Calculated properties

AgCu3O12Ta4 (space group Im-3, No. 204) by r2SCAN shifted to the HSE06 gap -> direct absorption at 589 nm 19 per μm, efficiency of an ideal solar cell 0.5 μm thick by direct absorption 30.8 %
Cd8Te7Se (space group F-43m) by r2SCAN+rVV10 shifted to the HSE06 gap -> direct absorption at 589 nm 4.4 per μm, efficiency of an ideal solar cell 0.5 μm thick by direct absorption 31.2 %
GeIn7IrO8 (space group F-43m, No. 216) by r2SCAN shifted to the HSE06 gap -> direct absorption at 589 nm 6.7 per μm, efficiency of an ideal solar cell 0.5 μm thick by direct absorption 30.1 %
LiTl2CoF6 (space group Immm) by r2SCAN+U shifted to the HSE06 gap -> direct absorption at 589 nm 0.16 per μm, efficiency of an ideal solar cell 0.5 μm thick by direct absorption 17.5 %
RbK2Bi (space group Fm-3m) by r2SCAN shifted to the HSE06 gap with spin–orbit coupling -> direct absorption at 589 nm 23 per μm, efficiency of an ideal solar cell 0.5 μm thick by direct absorption 10.2 %
K3SbTe3 (space group P213, No. 198) by r2SCAN+rVV10 shifted to the HSE06 gap -> direct absorption at 589 nm 0.00 per μm, efficiency of an ideal solar cell 0.5 μm thick by direct absorption 14.3 %
F6Rb2Zn (space group Fm-3m, No. 225) by r2SCAN shifted to the HSE06 gap -> direct absorption at 589 nm 0.00 per μm, efficiency of an ideal solar cell 0.5 μm thick by direct absorption 14.2 %
FeGaOsTa (space group F-43m, No. 216) by r2SCAN shifted to the HSE06 gap -> direct absorption at 589 nm 9.8 per μm, efficiency of an ideal solar cell 0.5 μm thick by direct absorption 15.7 %
AlMo4Se4Te4 (space group F-43m, No. 216) by r2SCAN shifted to the HSE06 gap -> direct absorption at 589 nm 3.4 per μm, efficiency of an ideal solar cell 0.5 μm thick by direct absorption 19.6 %
Ru2ZrGe (space group Fm-3m) by r2SCAN shifted to the HSE06 gap -> direct absorption at 589 nm 35 per μm, efficiency of an ideal solar cell 0.5 μm thick by direct absorption 20.3 %
Br6H8N2Pt (space group Fm-3m, No. 225) by r2SCAN+rVV10 shifted to the HSE06 gap -> direct absorption at 589 nm 0.00 per μm, efficiency of an ideal solar cell 0.5 μm thick by direct absorption 8.6 %
spinel CdDy2S4 by r2SCAN+rVV10 shifted to the HSE06 gap -> direct absorption at 589 nm 0.63 per μm, efficiency of an ideal solar cell 0.5 μm thick by direct absorption 12.9 %
Al2CoS4 (space group Fd-3m, No. 227) by r2SCAN shifted to the HSE06 gap -> direct absorption at 589 nm 0.00 per μm, efficiency of an ideal solar cell 0.5 μm thick by direct absorption 4.8 %
GaHfLiNi (space group F-43m, No. 216) by r2SCAN shifted to the HSE06 gap -> direct absorption at 589 nm 72 per μm, efficiency of an ideal solar cell 0.5 μm thick by direct absorption 16.6 %
GeV4S8 (space group I-4m2) by r2SCAN shifted to the HSE06 gap -> direct absorption at 589 nm 10 per μm, efficiency of an ideal solar cell 0.5 μm thick by direct absorption 27.7 %
BCl15Pa6 (space group Im-3m, No. 229) by r2SCAN+rVV10 shifted to the HSE06 gap -> direct absorption at 589 nm 12 per μm, efficiency of an ideal solar cell 0.5 μm thick by direct absorption 24.0 %